α-Ga<sub>2</sub>O<sub>3</sub> (R-3c) with a 6.25% Nb fraction on the Ga sublattice (2.6×10²¹ cm⁻³), non-SOC calculation, ordered array of neutral impurities, host at its undoped r2SCAN lattice constants by HSE06 on r2SCAN geometries (remark: not checked against measurements) → mean energy of the second-lowest minority-spin niobium d level in the conduction band above the valence band maximum 7.72 eV, bottom of the second-lowest minority-spin Nb d level in the conduction band above the valence band edge 7.51 eV, highest energy of the second-lowest minority-spin niobium d level in the conduction band above the valence-band top 8.02 eV, occupation of the second-lowest minority-spin Nb d level in the CB 0.0 %, niobium fraction of the second-lowest minority-spin Nb d-derived level in the conduction band 59 %
bare In0.5Ga0.5As(110), surface Ga atom (bonded to 3 As, and to F of the adsorbate; 2.7 Å below the adsorbate-free surface's top heavy atom) beside reacted NF3 (split into F2N (on As) and F (on Ga and In)), coverage 0.69 per nm² by r2SCAN+rVV10 (remark: the alloy is an ordered stand-in; other products may be lower) → shortest Ga–As bond length 2.41 Å, largest bonded Ga–As distance 2.46 Å, surface–adsorbate Ga–F bond length 1.88 Å
amorphous InGaZnO<sub>4</sub> surface with 6.9 OH groups per nm², band of the bend of OH bonded to Ga and In (the lower in wavenumber of 2 such; one mode per cell) at the reacting site after the step O-H* + Si(OEt)4 → O-Si(OEt)3* + EtOH, 1.2 nm² supercell by r2SCAN+rVV10 (remark: one small patch, and a learned potential made the glass; the product may have lower forms; less sure, as it couples to atoms that were held) → band composition (share of the assigned motion) 75 %
Al(CH2CHCH2)Cl adsorbed on Al-terminated Ni2Al3(10-11) by optB88-vdW//rev-vdW-DF2 (remark: the same calculation in rev-vdW-DF2 missed its lab check) → energy of formation from Al(s), CH<sub>4</sub>(g), HCl(g) and H<sub>2</sub>(g) -0.11 eV
O_i near the Al<sub>2</sub>O<sub>3</sub>/In<sub>0.5</sub>Ga<sub>0.5</sub>As(001) interface with As termination, 0.0 Å into the amorphous Al2O3 from interface 1, the upper As-terminated (001) face of In0.5Ga0.5As against Al2O3, bonded to 2 Al + 1 Ga at charge 0, bonded to 2 Al at charge -2, Fermi level at the VBM of In0.5Ga0.5As, against O2 molecules by r2SCAN (remark: one site in one model; the defect moves or rebonds away from this site; not checked against measurements) → defect formation energy in charge state 0 -4.06 eV, defect formation energy in charge state -2 -2.49 eV
baddeleyite-type hafnium dioxide, vacancy-H pair (V<sub>O</sub>–H<sub>i</sub>), 3-fold Hf-coordinated O site, mean distance 2.08 Å, total magnetic moment 1 μB for q = +2 and 0 μB for q = +1, metastable configuration for q = +2 by DD-r2SCAN (remark: one charge is never the lowest (negative U); the pair isn't bound at some charges; the carrier changes its orbital on the way; the host also self-traps holes; such barriers missed their lab check, and real ones can be far lower) → Marcus-theory energy barrier to hole capture, initial charge +1 0.06 eV
cubic yttrium(III) oxide in Ia-3, No. 206, H-O pair (H<sub>i</sub>–O<sub>i</sub>), charge 0, spin 1/2, about C1 symmetry, nucleus: O with 1 O at 2.23 Å and 4 Y at 2.25 to 2.35 Å, 2.23 Å from the atom with the most spin by r2SCAN on HSE06 geometries (remark: this charge is never the stable one; in a test radical the isotropic part was over 25% off the all-electron value) → ¹⁷O A<sub>iso</sub> -77.5 MHz, A<sub>dip</sub>(¹⁷O) (A∥ = A<sub>iso</sub> + 2A_dip) -53.3 MHz
Cl-covered Ru(10-10) at a coverage of 4.4 Cl atoms/nm², starting from the clean surface, reaction 1/2 Cl2(g) → Cl(surface), surface unit cell of 0.92 nm² by RPBE//r2SCAN+rVV10 (remark: r2SCAN+rVV10 missed its lab check; its electronic state is in doubt; r2SCAN+rVV10's magnetism here may be an artefact) → mean energy of reaction for building up this coverage from zero -2.22 eV, coverage-averaged reaction energy, 2.2 nm⁻² → this coverage -2.22 eV
Mo(CO)6 on clean Ti(0001), undissociated, 0.84 molecules/nm² by r2SCAN+rVV10 (remark: may include a change of the slab's magnetic state; the slab's magnetism is unchecked; the slab's magnetism is probably much exaggerated; at best metastable, as a reacted form is lower in r2SCAN+rVV10) → energy cost of deforming the surface to its adsorbed geometry 1.34 eV, adsorbate contribution to the deformation energy 14.29 eV, interaction energy between the distorted adsorbate and distorted surface -27.03 eV, nonlocal dispersion contribution to the adsorption energy -0.98 eV
protolytic elimination of H<sub>2</sub> from SiH<sub>3</sub>N(CH<sub>3</sub>)<sub>2</sub> + PH<sub>3</sub> to form CH<sub>3</sub>N(CH<sub>3</sub>)SiH<sub>2</sub>PH<sub>2</sub> in the gas phase by transition-state theory with Eckart tunneling on PW6B95-D3(BJ)//ωB97X-D3(BJ) (remark: the same calculation in ωB97M-V missed its lab check on rates) → log10 k<sub>HPL</sub> at 100 °C (k in cm³/molecule/s) -42.5, log10 k<sub>HPL</sub> at 200 °C (k in cm³/molecule/s) -36.6, log10 k<sub>HPL</sub> at 300 °C (k in cm³/molecule/s) -32.7, log10 k<sub>HPL</sub> at 400 °C (k in cm³/molecule/s) -30.0
a bilayer of WSiGeN4 (N-Ge-N-W-N-Si-N from the bottom) on WSi2N4 in AbBcBbA BaAcAaB stacking, sites lettered from the bottom, anions in capitals, strained to a common lattice by LDA (remark: not checked against measurements) → theoretical bandgap 1.21 eV
single F atom inserted into amorphous Ru<sub>37</sub>Ta<sub>37</sub>N<sub>26</sub>, averaged over structural models, ZPE neglected by PBEsol on rescaled r2SCAN geometries (remark: not checked against measurements; a most stable site has a host atom moved to another place, and a lower one may have been missed; a learned potential made the glass) → lowest site solution energy per atom referenced to gaseous F<sub>2</sub> -3.08 eV
Ru at the Σ13 (320)[001] STGB in fcc Cu, 1 solute atom per 0.69 nm² by r2SCAN (remark: this method missed its lab check) → min E<sub>seg</sub> vs. substitutional solute in bulk Cu (E<sub>seg</sub> < 0: segregation favored) -0.17 eV
a-Ga-Zn-O (cation ratio Ga:Zn = 1:2), Ga atom (neighbours O at 1.83, 1.86, 1.88 and 1.89 Å; nearest metal Ga at 2.71 Å; 2.32 Å from the defect) at an O vacancy holding one H (charge 0; as H on metal; the missing O was bonded to 3 Ga; nearest metals Ga at 1.7 Å, Ga at 1.9 Å, Ga at 2.3 Å, Zn at 3.4 Å and Zn at 3.7 Å) by LAK on r2SCAN geometries (remark: a learned potential made the glass; it may ionize in a larger cell; this form is never the stable one in HSE06) → s-channel spin population in the atom's projector augmented-wave sphere 0.004 electrons, p-projected spin density integrated over the atomic PAW sphere 0.002 electrons, net spin of d character in the atom's projector augmented-wave sphere 0.003 electrons
MgZn7Se8 in F-43m, Nb on Mg's site, an ordered alloy by DD-RSH-CAM → distance between Nb and its nearest neighbor Se in the 0 charge state 2.56 Å, off-centre displacement of the Nb atom at charge 0 0.31 Å
reaction of adsorbed Al(CH<sub>3</sub>)<sub>2</sub> with adsorbed CuI to form adsorbed Al(CH<sub>3</sub>)<sub>2</sub>I and an adsorbed copper atom on Al/Cu-terminated η2-CuAl(001), with cell axes ordered b < c < a by optB88-vdW//rev-vdW-DF2 (remark: this method puts whole depositions too far uphill) → surface reaction energy ΔE, each adsorbate in its own cell 0.19 eV
reaction Mo(CH2CHCH2)(Cp)* → Mo(Cp)* + CH2CHCH2* on Mo(110) by harmonic transition-state theory on optB88-vdW//rev-vdW-DF2 (remark: the same calculation in rev-vdW-DF2 missed its lab check on barriers; an adsorbate's ring lies on the surface, and has nearly left its metal) → lg(k<sub>rev</sub>/s⁻¹) at 300 °C, site-normalised, unit coverages 6.9
amorphous phase of Ga<sub>2</sub>O<sub>3</sub>, one Ar atom by PBE0-D3(BJ) on r2SCAN+rVV10 geometries (remark: not checked against measurements; a learned potential made the glass) → E(host + gas) − E(host) − E(free gas) at the most stable site (median of 5 cells) 1.09 eV
silicon–oxygen bond rupture by the combined action of HF and HCl in water for the Si(CH<sub>3</sub>)<sub>2</sub>(OH)–OSiH<sub>3</sub> cluster representing a low-k organosilicate, 3 more waters included explicitly, 1 mol dm⁻³ etchant with its components already associated, proceeds associatively, not by the lowest path found by PBE0-D3(BJ)/SMD//B3LYP-D4 (remark: this method missed its lab check) → effective activation Gibbs energy at 25 °C (maximum rise above the lowest preceding minimum, reactants included) 70.8 kJ mol⁻¹
adsorbate-free Rh(111), band of the antisymmetric Ti-Cl stretch of Cl bonded to Rh and Ti (one mode per cell) at the reacting site before the step TiCl3* → TiCl2* + Cl* (earlier: TiCl4 dissociates at its bond to Cl), 1.0 nm² supercell by r2SCAN+rVV10 → mean internuclear distance r of the bonds taking part in the stretch 2.313 Å, bond-parallel Cartesian force constant k<sub>∥</sub> between the two bonded atoms 7.8 eV/Å²
monoclinic zirconium oxide, Mn incorporated on the Zr sublattice (MnZr), M<sub>tot</sub> = 4 μ_B at q = +1, M<sub>tot</sub> = 3 μ_B at q = 0 by HSE06 (remark: the spin is unsure; from an extrapolated curve; such values missed their lab check) → reorganization energy in charge state +1, from the optimized geometry of charge state 0 1.01 eV, S<sub>HR</sub> in charge state +1, from the geometry of charge state 0 26
extra O atom at an interstitial site near the amorphous La<sub>2</sub>O<sub>3</sub>/amorphous SiO<sub>2</sub> interface, at a depth of 3.3 Å in amorphous La<sub>2</sub>O<sub>3</sub> from interface 1, bonded to 3 La + 1 O for q = 0 and to 4 La for q = -2 by HISS (remark: one site in one model; the defect moves or rebonds away from this site; not converged with the cell's size; the same calculation in HSE06 missed its lab check) → U_eff (q = -1) -1.02 eV
Cl-covered Ge(110), neutral Al atom on Ge's site, 1.36 nm² cell by r2SCAN+rVV10 (remark: this method missed its lab check; includes a rearrangement of the surface; includes the strain of a crowded layer) → E<sub>seg</sub>, sixth layer → top layer, with the top-site Cl released as ½ Cl<sub>2</sub> gas (negative = favourable) 1.07 eV
otherwise bare Si<sub>0.5</sub>Ge<sub>0.5</sub>(001)-2×1 surface, biaxially strained by −2.0% to match the in-plane lattice of Si, reaction Ge2H5* → GeH2* + GeH3* (decomposition of an adsorbed fragment; the group's GeH3 moves to a surface Si atom that is three or more bonds from its site, and its Ge atom bonds to a surface Ge atom that is two bonds from its site) at the two atoms of one dimer (Si-Ge2H5 and Si-H), surface cell area 2.36 nm² by r2SCAN+rVV10 (remark: not checked against measurements; a bare dimer is flat rather than buckled in some state; one random arrangement of the alloy; the surface rearranged as it relaxed) → reaction energy for forming the product at the most favourable site found -0.68 eV
gas-phase oxygen transfer Rh(C2H4)2(acac) + N2O → RhO(C2H4)2(acac) + N2, acac: acetylacetonate by ωB97M-V//ωB97X-D3(BJ) → Eckart tunneling enhancement factor at 100 °C for the highest TS of the reaction on the triplet surface 1.2, Eckart tunneling enhancement factor at 200 °C for the highest TS of the reaction on the triplet surface 1.1, Eckart tunneling enhancement factor at 300 °C for the highest TS of the reaction on the triplet surface 1.1, Eckart tunneling enhancement factor at 400 °C for the highest TS of the reaction on the triplet surface 1.1
bare Au(111) substrate, ordered monolayer of the alcohol C18H38O (R-OH → RO* + ½ H2, R = octadecyl), coverage 4.58 molecules nm⁻², 1 per surface cell by rev-vdW-DF2 (remark: this kind of calculation missed its lab check; without the herringbone reconstruction) → film thickness from the topmost atom of the uncoated substrate to the topmost atom of the monolayer, ignoring hydrogen 19.4 Å
[AgBr(H<sub>2</sub>O)<sub>2</sub>] in aqueous solution, distorted T-shaped, singlet by ωB97M-V/SMD//B3LYP-D4 with no outer waters → q<sub>IAO</sub>(Ag) 0.66 e, net charge on the Br ligand from IAO population analysis -0.76 e, IAO charge per coordinated H2O (avg.) 0.05 e, partial charge on the most positive H atom from intrinsic atomic orbital analysis 0.431 e
amorphous Ga-Zn oxide (Ga:Zn = 1:1), Ga atom (bonded to 4 O at 1.80 to 1.88 Å) (the higher in coupling of 2 such), defect-free, quenched sample 7 by r2SCAN (remark: such values missed their lab check; a learned potential made the glass) → ⁷¹Ga quadrupolar coupling constant C_Q 12.6 MHz, asymmetry parameter η of the electric field gradient tensor 0.73
gaseous Si(NMe2)(OEt), name: (dimethylamido)(ethoxo)silicon by G0W0@ωB97X-D3(BJ)//ωB97X-D3(BJ) → binding energy of occupied level 7 counted down from the HOMO, degenerate levels counted once 14.0 eV, binding energy of occupied level 8 counted down from the HOMO, degenerate levels counted once 14.1 eV, binding energy of occupied level 9 counted down from the HOMO, degenerate levels counted once 14.4 eV, binding energy of occupied level 10 counted down from the HOMO, degenerate levels counted once 15.3 eV, binding energy of occupied level 11 counted down from the HOMO, degenerate levels counted once 15.6 eV, binding energy of occupied level 12 counted down from the HOMO, degenerate levels counted once 15.9 eV
(0001) surface of β-Si<sub>3</sub>N<sub>4</sub> bearing 6.0 NH<sub>2</sub> and 6.0 NH per square nanometer, band of the symmetric C-H stretch of CH2 bonded to C and N (mixed with the symmetric C-H stretch of CH3 bonded to N; one mode per cell) at the reacting site before the step N-Hf(NH2)(NEtMe)2* + NH3 → N-Hf(NH2)2(NEtMe)* + HNEtMe (earlier: Hf(NEtMe)4 binds at N-H and loses NEtMe as HNEtMe, then NH3 replaces the grafted group's NEtMe with NH2, releasing HNEtMe), 1.5 nm² supercell by rev-vdW-DF2 (remark: not checked against measurements) → infrared intensity per cell for polarization perpendicular to the surface 0.0 km/mol
gaseous LaEt2(OH)⁻, doublet, anion of: diethyl(hydroxo)lanthanum by ωB97X-D3(BJ) → length of the shortest bond between central La and ligand C 2.540 Å, center-to-ligand d<sub>max</sub>(La–C) 2.551 Å, internuclear separation R(La–O) 2.208 Å, θ_C-La-C 104 deg, θ<sub>min</sub>(C–La–O) 105 deg, largest C–La–O bond angle 113 deg
the aqueous cleavage of the Si-N bond of Si(NH2)2(OH)-NHSiH3 (a cluster model of silicon nitride) by OH⁻, 4 further explicit waters, etchant at 1 mol/L, associative path by ωB97M-V/C-PCM//B3LYP-D4 (remark: this method missed its lab check) → Gibbs free energy of the fourth intermediate (adduct) relative to the separated reactants at 25 °C 40.2 kJ mol⁻¹, Gibbs free energy of the fifth intermediate (adduct) relative to the separated reactants at 25 °C 45.6 kJ mol⁻¹, Gibbs free energy of TS6 (Si-N bond cleavage) relative to the separated reactants at 25 °C 45.5 kJ mol⁻¹, product-complex free energy at 25 °C, referenced to the free reactants -23.8 kJ mol⁻¹